Calculated properties

crystal	case	method	result
the gas-phase protolysis Rh(acac)(cod) + (CH3)2NNH2 → Rh(CH3N(CH3)NH)(cod) + Hacac	Hacac: acetylacetone (enol), acac: acetylacetonate, cod: 1,5-cyclooctadiene	ωB97X-D3(BJ)	Rh-O distance (reacting bond in the first reactant) 2.05 Å; Rh-O Mayer bond order (reacting bond in the first reactant) 0.70; Hirshfeld charge on the Rh in the first reactant 0.34 e; H-N distance (reacting bond in the second reactant) 1.01 Å; H-N Mayer bond order (reacting bond in the second reactant) 0.99
reactant complex of the gas-phase ligand exchange Rh(acac)(cod) + AlCl3 → Rh(cod)Cl + Al(acac)Cl2	singlet; acac: acetylacetonate, cod: 1,5-cyclooctadiene	ωB97X-D3(BJ)	Rh-O distance (bond that the reaction breaks) 2.11 Å; Rh-O Mayer bond order (bond that the reaction breaks) 0.45; Al-Cl distance (bond that the reaction breaks) 2.13 Å; Al-Cl Mayer bond order (bond that the reaction breaks) 1.02; Rh-Cl distance (bond that the reaction forms) 3.01 Å; Rh-Cl Mayer bond order (bond that the reaction forms) 0.17